First-principles data

[ωB97M-V//ωB97X-D3(BJ)] gaseous TeBr4, name: tellurium tetrabromide: E(cation//cation) − E(cation//neutral) = -0.33 eV, energy change on structural relaxation of the anion after vertical electron attachment = -1.43 eV
[harmonic transition-state theory on r2SCAN+rVV10//rev-vdW-DF2] elementary step NH3* → NH2* + H* on Br-covered Mo(110) with 3.6 preadsorbed Br atoms per nm², 1.12 nm² cell (remark: the same calculation in rev-vdW-DF2 missed its lab check on clean surfaces' barriers): log10 of the forward rate constant in s⁻¹ at 200 °C = 6.1, log10 of the forward rate constant in s⁻¹ at 300 °C = 7.2, log10 of the forward rate constant in s⁻¹ at 400 °C = 8.0, log10 of the reverse rate coefficient in s⁻¹ per surface site at 300 °C, for unit coverages of the reacting species = -0.7
[HSE06 (relaxed in HSE06)] N_O in amorphous Ga-Zn oxide (Ga:Zn = 1:5), at an O site originally bonded to Ga at 1.81 Å, Zn at 1.86 Å, Zn at 1.92 Å (remark: a learned potential made the glass; not checked against measurements, and a related check on crystals missed; one site in one model; includes a lasting rearrangement of the glass): donor ionization energy (+/0) = 0.43 eV, (+/−) transition level above the valence band = 2.04 eV, (+/0) donor level above the valence band = 2.13 eV
[rev-vdW-DF2] reaction SiC* → C* + Si* on Al-terminated γ-TiAl(110) (remark: this method missed its lab check): forward barrier E_a,fwd, referenced to the adsorbed reactant = 0.69 eV
[harmonic transition-state theory on rev-vdW-DF2] Al–H bond cleavage AlH* → Al* + H* on the Al/Ir-terminated (110) face of IrAl (remark: this method missed its lab check on barriers; an earlier saddle may be higher; only an estimate, as no saddle converged): log10 of the forward rate constant in s⁻¹ at 200 °C = 9.6, log10 of the forward rate constant in s⁻¹ at 300 °C = 10.2, log10 of the forward rate constant in s⁻¹ at 400 °C = 10.7, log10 of the reverse rate coefficient in s⁻¹ per surface site at 300 °C, for unit coverages of the reacting species = 9.0
[harmonic transition-state theory on RPBE//rev-vdW-DF2] reaction Al(acac)Cl* → Al(acac)* + Cl* on Al-terminated θ-CuAl2(001), acac: acetylacetonate (remark: the surface itself rearranges): log10 of the forward rate constant in s⁻¹ at 200 °C = 3.5, log10 of the forward rate constant in s⁻¹ at 300 °C = 5.2, log10 of the forward rate constant in s⁻¹ at 400 °C = 6.3, log10 of the reverse rate coefficient in s⁻¹ per surface site at 300 °C, for unit coverages of the reacting species = 11.9
[transition-state theory on ωB97M-V//r2SCAN+rVV10] amorphous SiO2 with a methylated surface, used as a model of SiOCH, having 2.8 Si-CH3 and 1.4 OH per square nanometer, reaction RuCpEt(CO)2 → Ru(C5H5)Et(CO)* + CO (RuCpEt(CO)2 = dicarbonyl(cyclopentadienyl)(ethyl)ruthenium), 1.45 nm² cell, gas at 10 Pa (remark: r2SCAN+rVV10 missed its lab check on sticking probabilities; one patch of a glass that a learned potential made; the slab may have a lower form; with estimated vibrations): log10 of the site-normalised net rate (s⁻¹) at 150 °C, parallel reactions not considered = -18.3, log10 of the site-normalised net rate (s⁻¹) at 250 °C, parallel reactions not considered = -15.1, log10 of the site-normalised net rate (s⁻¹) at 350 °C, parallel reactions not considered = -12.9, log10 of the site-normalised net rate (s⁻¹) at 450 °C, parallel reactions not considered = -11.3
[DFT-r2SCAN] InGaZnO4 in the amorphous state, O atom (bonded to 1 In and 2 Ga; 2.50 Å from the defect) at an O vacancy (charge 0; the missing O was bonded to 1 In and 2 Ga; nearest metals Ga at 1.9 Å, In at 2.2 Å, Ga at 3.0 Å, In at 3.0 Å and Zn at 3.5 Å) (remark: such values missed their lab check; a learned potential made the glass; includes a lasting rearrangement of the glass): C_Q (e²qQ/h) of ¹⁷O = 5.02 MHz, quadrupolar asymmetry parameter η_Q = 0.20
[DFT-PBEsol] perovskite SrTiO3 with 7 Hf for Ti in 8 formula units, one quasi-random cell, stress-free, space group P-1, pseudocubic axes a ≤ b ≤ c, single domain at 0 K and fixed strain (remark: the same calculation in r2SCAN+rVV10 missed its lab check; omits the quantum motion that keeps real SrTiO3 non-polar): smallest eigenvalue of the static dielectric tensor = 44.9, second-largest eigenvalue of the total (electronic + ionic) dielectric tensor = 46.8, largest principal static dielectric constant = 58.7
[rev-vdW-DF2//r2SCAN+rVV10] (01-12) surface of InF3, reaction In* + 3 F* + 2 H2(g) → In vacancy + InH2F(g) + 2 HF(g) at a top In atom (originally bonded to 6 F), 1.17 nm² cell (remark: r2SCAN+rVV10 missed its lab check on which materials etch): overall reaction energy per removed atom = 4.80 eV
[rev-vdW-DF2] HCl adsorbed on the clean TiN(100) surface, coverage 0.86 per nm², reacted: split into Cl (on Ti) and H (on Ti), 1 Cl-H bond opened: minimum Cl-Ti distance between adsorbate Cl and surface Ti = 2.33 angstrom
[RPBE] a single Rh adatom on Rh(111) with a quarter monolayer of O (remark: the same calculation in r2SCAN+rVV10 missed its lab check on metal adatoms; the added element's arrangement is assumed): atomic adsorption energy with respect to the isolated atom (negative means binding) = -3.530 eV
[HSE06//r2SCAN+rVV10] Si(111):H with one H on every top-layer Si atom, after uptake of 5.2 HCl per nm², removal of one surface atom as SiCl2(g), 1.15 nm² cell (remark: not checked against measurements; a rebuilt layer, which a real surface needn't reach; an upper bound): energy of removal at the most favourable site found, using surface ligands where any are needed = 1.48 eV
[r2SCAN+rVV10] GaN (wurtzite), In content 16.7% of cation sites, (0001) film at -3% biaxial strain, one quasi-random Ga40In8N48 cell (remark: not checked against measurements): ε_11^S (static, ⊥ c) = 9.39, low-frequency dielectric constant for E ∥ c, clamped cell = 10.80
[r2SCAN+rVV10] COS adsorbate on a clean TiO2(101) substrate (anatase phase), coverage 0.86 per nm², intact: net charge of the adsorbed species by Bader partitioning = 0.01 e, adsorption-induced vacuum level shift = -0.43 eV
[LC-ωPBE + transition-state theory with a kT/h prefactor] near-interface Si dangling bond with three C back-bonds at SiO2 on both polar faces of 4H-SiC, in model 3, 0.6 Å into the 4H-SiC from interface 1, the Si face, (0001), of 4H-SiC against SiO2, total charge 0, reaction: Si• + H2 → Si-H + H (remark: one path at one site in one model; the released atom ends up bonded, not free; the same calculation in HSE06 missed its lab check): decadic logarithm of the ZPVE-corrected rate constant of the reverse reaction in s⁻¹ at 125 °C = -19.6, decadic logarithm of the ZPVE-corrected rate constant of the reverse reaction in s⁻¹ at 400 °C = -6.1
[PBE0-D3(BJ)] gas-phase reaction Zr(NiPr2)4 → Zr(NiPr2)3 + NiPr2 (remark: not checked against measurements; the functionals disagree widely): BDE at 298 K = 318.5 kJ/mol, reaction entropy ΔS_r (298 K, 1 bar) = 242 J/(mol K)
[scalar-relativistic PBE0] an isolated pair of neutral Cu and Re atoms, lowest electronic state found, relative to the separate atoms (remark: not checked against measurements; lacks spin-orbit coupling, which matters here): two-body interaction energy at 1 Å separation = 149.5 eV, two-body interaction energy at 1.1 Å separation = 91.81 eV, two-body interaction energy at 1.2 Å separation = 57.17 eV, two-body interaction energy at 1.3 Å separation = 36.00 eV, two-body interaction energy at 1.4 Å separation = 22.81 eV, two-body interaction energy at 1.5 Å separation = 14.49 eV
[DFT-r2SCAN] cubic gallium arsenide, point defect Sn_Ga, in its lowest form at each charge: Ω_rel for q = +1 with E_F at the valence-band maximum = 12.7 Å^3, charge-state +1 relaxation volume, Fermi level pinned to the conduction band edge = 30.5 Å^3, strain derivative of the defect formation energy, dE_f/dε, for biaxial tension in the (001) plane, q = +1, E_F at the VBM = -66 meV/%, dE_f/dε (uniaxial stress ∥ [110], tensile ε > 0, q = +1, E_F = E_VBM) = -32 meV/%
[ωB97M-V//r2SCAN+rVV10] amorphous Al2O3 with 7.2 OH/nm², reaction OH* + EtSH → SEt* + H2O (EtSH = ethanethiol), 1.11 nm² cell (remark: r2SCAN+rVV10 missed its lab check on barriers; an unconfirmed saddle; one patch of a glass that a learned potential made; other bonds change too; the slab has a lower form): activation energy E_a referenced to the adsorbed state = 0.80 eV, ΔE_TS (vs. separated reactants) = -0.06 eV
[one-shot HSE06 on r2SCAN+rVV10 orbitals and geometries] isolated slab of 5 cation layers cleaved from bulk α-Ga2O3 (corundum, R-3c) along the (0001) plane, indexed on a 5.0 × 5.0 × 13.4 Å cell, bare (remark: not checked against measurements; the k-mesh can miss a band edge): average bulk-based EA of the two surfaces = 3.44 eV
[RPBE on rescaled PBEsol geometries] copper (Cu) in No. 225, tungsten as a solute on the (111) face, unreconstructed, with the B step (close-packed, with a triangular microfacet), on the vicinal (332) surface with terraces 11.7 Å wide, one W per 7.6 Å of step, with W in place of a top-layer Cu atom at the step's foot: local magnetic moment on W = 0.0 μ_B
[B3LYP-D4/C-PCM] the aqueous cleavage of the Si-O bond of Si(OSiH3)(OH)2-OSiH3 (a cluster model of SiO2) by HF, 2 further explicit waters, etchant at 1 mol/L, associative path (remark: this method missed its lab check): Gibbs free energy rise ΔG (25 °C, between the two barrier-defining points of ωB97M-V) = 77.3 kJ/mol
[r2SCAN + Boltzmann transport with a constant mean free path] LuPt2Si2 in No. 139, r2SCAN structure (remark: this method missed its lab check): effective carrier density derived from the magnitude of the averaged Hall coefficient at 295 K = 4.47 ×10²² cm⁻³, 295 K Hall mobility per nm of MFP = 1.24 cm²/Vs
[DFT-r2SCAN] monoclinic zirconia, point defect Te_O, on the O site with 3 Zr neighbours at a mean 2.09 Å, net spin 0 μB at charge +2 and 1 μB at charge +1, in a metastable form at charge +1 (remark: it has rearranged away from the named sites; one charge is never the lowest (negative U); the host also self-traps holes; such values missed their lab check): emission FWHM at 0 K for hole capture in charge state +1 = 0.49 eV
[HSE06 ΔSCF] La-doped HfO2/SiO2 on Si(001), Si atom (bonded to 1 O at 1.67 Å and 3 Si at 2.33 to 2.43 Å; 0.6 Å into the Si from the Si/SiO2 interface at the channel's lower face) in a stack (remark: atoms' shifts narrowly missed their lab check; one small model of the interface; the frozen core made Si's shifts 12% too large in test molecules): Si 2p BE shift (reference: mean Si⁰ peak position inside the Si layer) = 0.96 eV
[HISS] near-interfacial V_O in an amorphous HfO2/In2O3 bilayer, both layers amorphous, 2.6 Å into the amorphous In2O3 from interface 2, total charge 0, reaction: the O vacancy + H2 → 2 H on its cations (remark: one path at one site in one model; may include a change elsewhere in the stack; not checked against measurements): reverse energy barrier = 1.54 eV
[scalar-relativistic ωB97M-V] pair of neutral Mg and Al atoms in vacuum, lowest electronic state found, relative to the separate atoms (remark: not checked against measurements): two-body interaction energy at 0.1 Å separation = 11600.4 eV, two-body interaction energy at 0.125 Å separation = 8148.0 eV, two-body interaction energy at 0.15 Å separation = 6021.5 eV, two-body interaction energy at 0.2 Å separation = 3581.2 eV, two-body interaction energy at 0.25 Å separation = 2264.5 eV, two-body interaction energy at 0.3 Å separation = 1500.9 eV
[rev-vdW-DF2] H2* → 2 H* on Si-terminated tetragonal WSi2(112) (remark: not checked against measurements): ΔE of reaction with adsorbates at infinite separation = -1.08 eV
[binary-encounter-Bethe (BEB) theory on Hartree-Fock orbitals with an ωB97M-V threshold] gaseous BH(OMe)2, name: dimethoxyborane (remark: not checked against measurements): total electron-impact ionization cross section at 100 eV = 10.1 Å², total electron-impact ionization cross section at 200 eV = 8.42 Å², total electron-impact ionization cross section at 500 eV = 5.12 Å², total electron-impact ionization cross section at 1000 eV = 3.14 Å²
[r2SCAN+rVV10] rs-MgO (16-f.u. supercell, 4 Mg replaced with Be), lowest arrangement found, stress-free, space group Pmn21 (remark: not checked against measurements): effective coordination number (ECN) of magnesium = 5.9, largest magnesium shift from the ideal position = 0.13 angstrom, largest oxygen shift from the ideal position = 0.24 angstrom
[r2SCAN+rVV10] phosphosilicate glass with one P to eight Si (modelled as Si32P4O74), reaction Si-O + NH3 → Si-NH2 + H-O of one molecule with one Si-O bond, at one 1.65 Å bond picked for a low transition state, with the attacked Si bonded to 4 O, and the leaving O to 1 P and 1 Si at an angle of 153° to the bond, at the transition state (remark: the glass is a bond-switching model; the highest of 2 saddles): distance of the departing oxygen atom from the attacked silicon atom = 3.83 angstrom, d(Si–N) between the attacked atom and the N from the molecule = 1.67 angstrom, N(molecule)–H(transferred) distance = 2.69 angstrom, distance between the leaving O and the transferred H = 0.97 angstrom